DFT results

compound  space group  case  method  remark  result  experimental value
CoPdV₆  Pm3̄, #200  neutral missing Pd atom, vs. pure elements, 32 atoms/cell  MACE-MPA-0 (machine-learned potential)  -  defect formation energy 2.77 eV  -
Ca₂I₆Pb  P3̄1m, #162  neutral H interstitial, vs. pure elements, 27 atoms/cell  LDA  doubtful: it includes the strain energy of another functional's geometry  defect formation energy 1.87 eV  -
BaCa₂Mg  P4/mmm, #123  substitutional Zn impurity at the Mg site, 1 in every 8 substituted  HSE06  -  mean density of states in a window of roughly ±0.4 eV centred on E_F 0.993 states/eV per atom  -
GeHfO₄  P4/nbm, #125  -  PBEsol  -  relative permittivity ε_r (electronic contribution, averaged over directions) 4.841; absorption edge at α = 10 μm⁻¹ 4.106 eV; R(589 nm) 15.19 %; index of refraction at 589 nm 2.277; optical constant k at λ = 589 nm 0.000; long-wavelength index of refraction (isotropic average) 2.200  -
CNb₂SSe  -  freestanding sheet  r2SCAN+rVV10+SOC  -  mean density of states in a window of roughly ±0.4 eV centred on E_F 0.259 states/eV per atom  -
CuIrTi₄  P4/mmm, #123  (110) surface plane, t_film = 8.5 Å  LDA  -  electron work function 3.78 eV  -
BeHgS2  R3m  (11-20) surface, 9.3 Å film  HSE12  -  E_vac − E_CBM 3.65 eV  -
AuSb  R-3m  -  SevenNet-0 (machine-learned potential)  -  volume per atom 24.1 Å³ per atom  -
HfZrSe2Te2  Pm  -  r2SCAN  -  mean density of states in a window of roughly ±0.4 eV centred on E_F 0.157 states/eV per atom  -
LiCl  F-43m  neutral Cl vacancy, 54-atom cell  MS0  -  computed maximum gap around the Fermi energy 4.174 eV; computed highest occupied to lowest unoccupied eigenvalue gap 1.482 eV  undoped LiCl (NaCl structure, Fm-3m): band gap = 9.4 eV
Rb2CaZn2S4  C2/m  (010) surface, 7.9 Å film  N12-SX  -  computed band gap E_g 2.53 eV  -
Mg3Ru2Ga3  P-62m  neutral Ru vacancy, 24-atom cell  PBEsol  -  mean density of states in a window of roughly ±0.4 eV centred on E_F 0.449 states/eV per atom  -
C₂Ge₅Si₅Sn₂  P1, #1  neutral missing C atom (next to 3 Si and 1 Sn), vs. pure elements, 28 atoms/cell  PBEsol  -  defect formation energy -1.37 eV  -
CdPd₃  Pm3̄m, #221  -  r2SCAN  -  volume per atom 16.0 Å³ per atom  -
LaNi₂Pd₂Pt  Cmmm, #65  -  AM05  doubtful: it includes the strain energy of another functional's geometry  alloy formation enthalpy from the Cmmm parent compounds LaPtPd₄ and LaPtNi₄ 11.00 meV atom⁻¹  -
Ga₄SSeTe₄  Cm, #8  -  MVS  -  average electron effective mass 0.32 mₑ  -